Computed values

1. anatase TiO2 with 1 Sc for Ti and 1 V for Ti in 8 formula units, lowest arrangement found, stress-free, space group P-42m: HSE06 on r²SCAN+rVV10 geometries (remark: not checked against measurements) calculated Eg 3.28 eV
2. CaGeO3 (defect pyrochlore), stress-free, space group Fd-3m: HSE06 on r²SCAN+rVV10 geometries (remark: not checked against measurements; the defect-pyrochlore cell's phonons weren't tested) calculated Eg 1.44 eV
3. Hf-doped SrTiO3 perovskite (1 Hf replacing Ti per 4 f.u.), film orientation: (001), biaxial strain: -3%, SG: P4: HSE06 on r²SCAN+rVV10 geometries (remark: not checked against measurements; for one orientation of the dopants) calculated Eg 3.76 eV
4. Hf0.5Zr0.5O2 + 3.12 at.% Mg (cation basis), orthorhombic Pbca, antipolar, with 1.56% of O sites empty to balance the dopant charge, on a (001) polar-phase template at -3% epitaxial strain, in its own energetically favored orientation, one Zr16Hf15MgO63 quasirandom configuration: HSE06 on r²SCAN+rVV10 geometries (remark: not checked against measurements) calculated Eg (counting any defect levels) 5.48 eV
5. the 180° domain wall on (31-40) in wurtzite AlN, an IDB* with a kink every 3½ cells, whose step moves those kinks, at +1% biaxial strain across the polar axis: HSE06 on r²SCAN+rVV10 geometries (remark: not checked against measurements; small changes of the gap are unreliable) calculated Eg (of a single domain, on the supercell's k-mesh) 5.41 eV, calculated Eg (with the walls, on the supercell's k-mesh) 5.30 eV, valence-band offset relative to a single domain 0.09 eV, CBM shift with respect to the single domain -0.03 eV
6. wurtzite AlN with Li on 12.5% of the cation sites and Hf on 25% of the cation sites, stress-free, one quasi-random Al30Hf12Li6N48 cell: DFT-LDA (remark: the same calculation in HSE06 missed its lab check) calculated Eg (counting any defect levels) 1.65 eV
7. ZrO2 (polar orthorhombic Pca2₁) doped with Sr on 6.25% of the cation sublattice and charge-balanced by vacancies on 3.12% of O sites, (001) film, in-plane biaxial strain 0%, a single quasi-random Zr30Sr2O62 configuration: r2SCAN meta-GGA (remark: not checked against measurements) calculated Eg (counting any defect levels) 3.99 eV
8. germanium dioxide (GeO2) (space group I4_1/amd): HSE06 on r²SCAN+rVV10 geometries calculated Eg 4.53 eV [expt.: GeO2 (amorphous): optical gap 5.6 eV (absorption edge, fused glass)]